DFT results

trigonal In6 N13 Zr9 (P3̄m1, No. 164) by r²SCAN => ΔE_f -1.32 eV atom⁻¹
Bi2O3 (Pa-3) by r²SCAN => weighted surface energy γ̄ (Wulff shape) 0.24 J m-2, particle flatness (Wulff model) 1, equilibrium crystal shape (ECS) elongation 1, Wulff crystal sphericity 0.93, formation energy at a particle size of 5 nm -1.220 eV atom⁻¹